Task: estimate the r2SCAN result for Ba$_{2}$BiPd$_{6}$ (C2/m).
Answer: bare intraband plasma frequency ħω_p 3.43 eV, minimum principal-axis bare plasma energy ħω_p,min 2.81 eV, localised surface plasmon Q factor (−ε$_{1}$/ε$_{2}$) for 633 nm light 0.10, solar absorptance α$_{s}$ (opaque) 47 %, daylight transmittance of a 10 nm film 37 % and bandwidth of hyperbolic dispersion 0.00 eV